First-principles data

Q: What does CCSD(T)//ωB97X-D3(BJ) give for dissociative electron attachment to gas-phase ZrFCl2 yielding F⁻ and ZrCl2 (remark: not checked against measurements)?
A: The Eth (thermochemical, 0 K) is 3.53 eV.

Q: What does B2GP-PLYP-D3(BJ)//ωB97X-D3(BJ) give for the Br-loss channel forming RhO⁻ in DEA to gaseous RhOBr (remark: not checked against measurements)?
A: The Eth (thermochemical, 0 K) is 1.39 eV.